* zircon (ZrSiO4), (V_O + P_Si) complex, lowest formation energy configuration for each q: hybrid DFT (HSE06) (remark: the spin is unsure; not checked against measurements) acceptor ionization energy (-1/0) 5.60 eV, dε(0/-1)/dP, referenced to the VBM -2 meV/GPa, pressure derivative of the (0/-1) level depth below the conduction-band minimum 29 meV/GPa
* C substituting for Si at the metastable form of the coincidence interface of Si-terminated NiSi2(111) with O-terminated α-quartz SiO2(0001), area per solute 0.88 nm², supercell with 7:4 surface cells, rotation angle 19.1°, in-plane strains in SiO2 of 2.4% and 2.4%: RPBE (remark: not checked against measurements; an idealized interface, with no sites tried inside the SiO2; the partner has distorted; the clean interface may be only metastable) segregation energy from its most stable form, off the lattice sites beside an empty Si site, in bulk NiSi2 (negative if bound) (most stable site) -2.17 eV
* monoclinic HfO2 [P21/c], (Ta_Hf + Sr_Hf) complex, charge -2, spin 1/2, about C1 symmetry, nucleus: Hf with 7 O at 2.05 to 2.23 Å, 3.4 Å from the atom with the most spin: r²SCAN on HSE06 geometries (remark: hardly checked against measurements for such a metal; the isotropic part lacks core polarization) isotropic component of the ¹⁷⁷Hf hyperfine tensor 18.6 MHz, dipolar ¹⁷⁷Hf hyperfine coupling constant T (A∥ = a_iso + 2T) -0.27 MHz
* the second intermediate in the aqueous cleavage of the Si-N bond of Si(NH2)2(OH)-NHSiH3 (a cluster model of silicon nitride) by HF2⁻, no further explicit waters, etchant at 1 mol/L, associative path; at this point: adduct: B3LYP-D4/C-PCM Si–N_LG distance (LG: leaving group) 2.127 angstrom, length of the new Si-F bond 1.710 angstrom, angle θ between the newly formed bond and the bond to the leaving group (LG) 177 deg
* Ga-Zn-O in the amorphous phase (Ga:Zn at. ratio 1:5), O atom (bonded to 4 Zn; 2.70 Å from the defect) at an O vacancy holding one H (charge -1; as H on metal; the missing O was bonded to 1 Ga and 2 Zn; nearest metals Ga at 1.5 Å, Zn at 1.5 Å, Zn at 1.9 Å, Zn at 3.1 Å and Zn at 3.2 Å): HSE06 on r²SCAN geometries (remark: such values missed their lab check; a learned potential made the glass; it may ionize in a larger cell; metals trap two of the electrons, and in HSE06 such forms are almost never as stable as charge +1) C_Q (e²qQ/h) of ¹⁷O 2.02 MHz
* amorphous In-Ga-Zn oxide (In:Ga:Zn = 3:2:1), O atom (bonded to 2 In and 1 Ga; 3.71 Å from the defect) at interstitial H (charge -1; as H on metal; nearest metals Zn at 1.7 Å, In at 1.8 Å, In at 2.6 Å, In at 3.3 Å and Ga at 3.7 Å): DFT (r2SCAN) (remark: not checked against measurements; a learned potential made the glass; usually not the lowest form at this charge; without the cell's charged background, about 0.2 eV higher per unit of positive charge; with the core hole its sign may differ) initial-state O 1s core-level binding energy shift relative to the O average in the defect-free film 0.22 eV, initial-state oxygen 1s core-electron binding energy minus that of the same atom without the defect 0.04 eV
* bare α-Al2O3(0001), Cl atom (bonded to P; one of 3 alike) of intact adsorbed PCl3, coverage 0.73 per nm²: r²SCAN ΔSCF on r²SCAN+rVV10 geometries (remark: not checked against measurements; at best metastable, as a reacted form is lower; less sure, as electrons probably drifted into a level that the hole pulls down) ΔBE(Cl 2p3/2) vs. Cl bonded to P in PCl3(g) -0.10 eV, final-state relaxation contribution to the Cl 2p3/2 chemical shift from chlorine bonded to phosphorus in the free PCl3 molecule -0.94 eV
* reaction SiF3-OHf(OH)3 + HF (aqueous Si–O cleavage, Hf silicate cluster model), 3 additional explicit water molecules, 1 M etchant, associative mechanism: PBE0-D3(BJ)/SMD//B3LYP-D4 (remark: this method missed its lab check; the change with temperature is unreliable; the metal has fewer neighbors than in many solids, so may react far more easily than its film; the metal may hold too few waters; forms with a further bridge, which can be much lower, were left out) decadic logarithm of the Eyring–Polanyi rate per bond in s⁻¹ at 80 °C with etchant at 1 mol dm⁻³ 7.0
* Cl-covered In0.5Ga0.5As(110) at a coverage of 1.4 Cl atoms/nm², starting from the clean surface, cell area 1.46 nm²: HSE06//r²SCAN+rVV10 (remark: a rebuilt layer, which a real surface needn't reach; r2SCAN+rVV10 missed its lab check on level shifts; the alloy is an ordered stand-in) shift of the vacuum level from the unmodified surface, relative to the potential deep in the slab 0.31 eV
* amorphous In-Zn oxide (In:Zn = 2:1), Zn atom (bonded to 4 O; 3.89 Å from the defect) at interstitial H (charge -1; as H on metal; nearest metals In at 1.8 Å, In at 1.8 Å, In at 3.2 Å, In at 3.5 Å and In at 3.6 Å): DFT (r2SCAN) (remark: not checked against measurements; a learned potential made the glass; usually not the lowest form at this charge; includes a lasting rearrangement of the glass; without the cell's charged background, about 0.2 eV higher per unit of positive charge; with the core hole its sign may differ) initial-state Zn 1s core-level binding energy shift relative to the Zn average in the defect-free film 0.51 eV, initial-state zinc 1s core-electron binding energy minus that of the same atom without the defect -0.02 eV
* wurtzite AlN [P63mc], (Sc_Al + B_Al) complex, charge -1, spin 1/2, about C1 symmetry, nucleus: Al with 4 N at 1.90 to 1.94 Å, 2.84 Å from the atom with the most spin: hybrid DFT (HSE06) (remark: the isotropic part lacks core polarization) ²⁷Al isotropic hyperfine coupling constant 23.7 MHz, axial part b of the aluminum-27 hyperfine interaction (A∥ = A_iso + 2b) 7.90 MHz
* hafnium zirconium oxide HfZrO4 [Pc], (La_Zr + Al_Hf) complex, -2 charge state, polar o-phase, Hf and Zr ordered on alternate (001) planes: DFT (r2SCAN) (remark: such values missed their lab check) initial-state ΔEB(O 1s) w.r.t. perfect crystal (avg. of 2 atoms at r = 3.1 Å from defect center, higher-valued of 2 site types at this r) -0.38 eV, initial-state O 1s core-level shift ΔEB with respect to the perfect crystal for the atom at 3.2 Å from the defect centre -0.52 eV, initial-state O 1s core-level shift ΔEB with respect to the perfect crystal for the atom at 3.4 Å from the defect centre -0.37 eV, initial-state O 1s core-level shift ΔEB with respect to the perfect crystal for the atom at 3.6 Å from the defect centre -0.23 eV, initial-state O 1s core-level shift ΔEB with respect to the perfect crystal for the atom at 4.0 Å from the defect centre -0.40 eV, initial-state O 1s core-level shift ΔEB with respect to the perfect crystal for the atom at 4.2 Å from the defect centre -0.57 eV
* H atom transfer from adsorbed CH3NH to the Al-terminated NiAl(100) surface, leaving CH2NH*: optB88-vdW//rev-vdW-DF2 (remark: the same calculation in rev-vdW-DF2 missed its lab check; the barrier may be too low, as DFT didn't follow the whole path) Ea from the adsorbed reactant 1.15 eV
* zinc blende SiGe [F-43m], Hg_Si defect, an ordered alloy, charge -1, spin 1/2, about Cs symmetry, nucleus: Ge with 3 Si at 2.36 to 2.39 Å and 1 Hg at 2.51 Å, 4.1 Å from the atom with the most spin, mean of 2 alike: DD-PBE0 on HSE06 geometries (remark: sensitive to the k-mesh; the isotropic part lacks core polarization) ⁷³Ge isotropic HF parameter a -2.64 MHz, ⁷³Ge anisotropic hf coupling A_aniso (A∥ = A_iso + 2A_aniso) -2.06 MHz
* diamond cubic Si [Fd-3m], (Zn_Si + Se_Si) complex, charge +1, spin 1/2, about Cs symmetry, nucleus: Zn with 3 Si at 2.33 to 2.40 Å and 1 Se at 2.62 Å, part of the defect, 2.4 Å from the atom with the most spin: r²SCAN on HSE06 geometries (remark: probably depends on the cell's size) net unpaired spin inside the atomic Voronoi polyhedron 0.091 electrons
* Si in-diffusion at the N-terminated ε-TaN(10-11) surface, silicon at 1.2 atoms/nm², surface-to-subsurface, from the lowest-energy surface site to the lowest-energy site 2.15–4.3 Å deep: rev-vdW-DF2 + harmonic transition-state theory (remark: not checked against measurements; the saddle leads to a state with a displaced host atom) decimal logarithm of the rate constant k in reciprocal seconds at 200 °C -78.7, decimal logarithm of the rate constant k in reciprocal seconds at 300 °C -62.9, decimal logarithm of the rate constant k in reciprocal seconds at 400 °C -51.7
* amorphous phase of In-Ga-Zn-O with 10:1:1 cation stoichiometry, O atom (bonded to 3 In and 1 Ga at 1.85 to 2.31 Å), quenched, defect-free, sample ID 5: LAK on r²SCAN geometries (remark: such values missed their lab check; a learned potential made the glass) C_Q (e²qQ/h) of ¹⁷O -2.73 MHz
* 2H-MoS2:Cl (P63/mmc, [Cl] = 5.8×10²⁰ cm⁻³, 1.56% of S sites), bulk van der Waals crystal, ordered neutral dopants, lattice fixed at undoped-host r2SCAN+rVV10 values, m (Cs) site, without spin-orbit coupling: TASK on r²SCAN+rVV10 geometries (remark: not checked against measurements; another form is close in energy, and other methods may prefer it) theoretical mean energy of the majority-spin in-gap impurity band above the valence band maximum 0.74 eV, theoretical minimum energy E_min of the impurity-derived majority-spin gap states (vs. VBM) 0.70 eV, theoretical upper limit of the majority-spin band of impurity gap states above the valence-band maximum (VBM) 0.78 eV, proportion of majority-spin in-gap impurity band states occupied by electrons 100 %, Cl character of the majority-spin in-gap impurity band 9 %, combined contribution of the sites adjacent to the Cl dopant to the spin-majority defect band in the gap 62 %
* 4H-SiC, (V_C + Sc_Si) complex, 4H polytype, charge -2, spin 1/2, on the hexagonal site of C and the quasi-cubic site of Si, about Cs symmetry, nucleus: Sc with 4 C at 2.18 to 2.95 Å, part of the defect and with the most spin: DD-PBE0 on HSE06 geometries (remark: transition-metal guests' couplings missed their lab check) a_iso(⁴⁵Sc) 15.8 MHz, anisotropic hyperfine constant b of ⁴⁵Sc (A∥ = a + 2b) 28.2 MHz
* amorphous phase of In-Ga-Zn-O with 1:3:6 cation stoichiometry, In atom (neighbours O at 2.11, 2.16, 2.17, 2.17 and 2.30 Å; H at 1.82 Å; nearest metal Zn at 3.16 Å; 1.82 Å from the defect) at interstitial H (charge -1; as H on metal; nearest metals In at 1.8 Å, Zn at 1.9 Å, Zn at 2.5 Å, Zn at 3.0 Å and Zn at 3.0 Å): HSE06 ΔSCF on r²SCAN geometries (remark: not checked against measurements; a learned potential made the glass; usually not the lowest form at this charge; without the cell's charged background, about 0.2 eV higher per unit of positive charge) ΔBE(In 3d) relative to the In mean in the defect-free film -0.74 eV
* reaction Cu(P(CH3)3)(acac)* → Cu(acac)* + P(CH3)3* on Al-terminated θ-CuAl2(001) precovered with 5.5 CH3 per nm², 1.83 nm² cell, acac: acetylacetonate: rev-vdW-DF2 (remark: this method missed its lab check on clean surfaces' barriers; the saddle has no imaginary mode on a rigid slab; the surface itself rearranges; the layer rearranges into a higher form than its reference, and a lower one may exist; the clean surface was searched harder than the layer; the clean surface's value is doubtful; further bonds break past the saddle) coverage-induced shift of the transition-state energy from its clean-surface value, both relative to the gas phase 1.69 eV
* *PH3 → *PH2 + *H on the Co/Si-terminated CoSi2(110) facet: harmonic transition-state theory on optB88-vdW//rev-vdW-DF2 (remark: the same calculation in rev-vdW-DF2 missed its lab check on barriers) lg(k_fwd/s⁻¹) at 200 °C 3.8, lg(k_fwd/s⁻¹) at 300 °C 5.3, lg(k_fwd/s⁻¹) at 400 °C 6.3, log10 of the site-normalized backward rate constant in s⁻¹ at unit coverages, 300 °C 5.6, log10 of the reactive sticking probability at 300 °C -0.1
* unsupported w-ZnO(0001) film (P6_3mc, 6 cation layers), 2×2 supercell, 3 NH2⁻ adsorbed on the positive surface and as many H⁺ on the negative surface per 36 Å² cell: r²SCAN+rVV10 (remark: not checked against measurements; the relaxation didn't fully converge) effective CN in cation plane 1, counted from the surface toward which the polarization points 4.4, effective CN in cation plane 2, counted from the surface toward which the polarization points 3.9, effective CN in cation plane 3, counted from the surface toward which the polarization points 4.0, effective CN in cation plane 4, counted from the surface toward which the polarization points 4.0, effective CN in cation plane 5, counted from the surface toward which the polarization points 3.9, effective CN in cation plane 6, counted from the surface toward which the polarization points 3.8
* glassy SiO_x at x = 1.75 (Si40O70 structural model), reaction Si-O + H2 → Si-H + H-O of one molecule with one Si-O bond, lowest obtained in a survey of bonds of the same type: r²SCAN+rVV10 (remark: barely checked against measurements; the glass is a bond-switching model; probably about 0.2 eV too low, to judge by coupled cluster on molecules) energy of the transition state with respect to the separated reactants (free molecule and glass) 1.81 eV